DFT results

HSE gives self-trapped holes (a peroxide at charge +2) in amorphous InGaZnO4 of low density (5.24 g/cm³) (on atoms within a few Å of an O site at the top of the valence band, originally bonded to Ga at 1.88 Å, Zn at 1.94 Å, In at 2.01 Å) (remark: a learned potential made the glass; not checked against measurements, and a related check on crystals missed; one site in one model) a (2+/0) level's depth below the conduction band minimum of 1.83 eV and a (2+/0) level relative to the valence band maximum of 0.58 eV.